Simulation summary

Li₂NbO₆Ta (P4/m, No. 83), under 6 GPa
functional: GGA-PBE
theoretical VBM–CBM gap: 2.10 eV